DFT results

formula, space group, system, functional, density of states within about 0.4 eV of the Fermi level [states/eV per atom]
AgAl3La12, "P4/mmm, #123", "Al-site Cd (site 2 of 2), substitution level 1/6", DFT (r2SCAN), 1.214
HfN6TiZr4, "P4mm, #99", "N-site Se (site 6 of 6), substitution level 1/24", r2SCAN+SOC, 0.357